Simulation summary

We ran DFT-LDA on NaSrP in F-43m, no. 216 and found that its lowest optical phonon at the zone centre (negative if imaginary) is 169.7 cm⁻¹. We ran PET-MAD-S 1.6 (machine-learned potential) on WPt<sub>2</sub> in I4/mmm, no. 139 and found that its lowest optical phonon at the zone centre (negative if imaginary) is 104.4 cm⁻¹.